Simulation summary

compound & symmetry & method & μ₀H_c(0 K) [mT] \\
\hline
Mo$_3$Tc & #225 & derived from our DFT code (r²SCAN) and from Eliashberg theory (on PBEsol's linear response) & 437 \\
Zr2Nb3Mo & R-3m & derived from our DFT code (r²SCAN) and from Eliashberg theory (on PBEsol's linear response) & 138 \\
Ti$_2$TaN & #166 & derived from our DFT code (r²SCAN) and from Eliashberg theory (on PBEsol's linear response) & 14 \\
LiScIrSn & F-43m & derived from our DFT code (r²SCAN) and from Eliashberg theory (on PBEsol's linear response) & 3 \\
Rh3HgInS2 & R-3m & derived from ABINIT (r²SCAN) and from Eliashberg theory (on PBEsol's linear response) & 3 \\
C15 ZrW$_2$ & - & derived from our DFT code (r²SCAN) and from Eliashberg theory (on PBEsol's linear response) & 0 \\
Hf$_6$RuPb$_2$ & #189 & derived from our DFT code (r²SCAN) and from Eliashberg theory (on PBEsol's linear response) & 31 \\
Li3Pb & Fm-3m & derived from our DFT code (r²SCAN) and from Eliashberg theory (on PBEsol's linear response) & 4 \\